Simulation summary

r²SCAN+U predicts that cubic NpCeRb2O6 (Fm-3m, no. 225) has a hull distance of 47 meV per atom and a ρ of 6.56 g/cm^3. r²SCAN+rVV10 gives triclinic C15H16O2S (P-1, no. 2) a hull distance of 150 meV per atom, an E_coh per atom of 4.91 eV/atom and a ρ of 1.41 g/cm^3.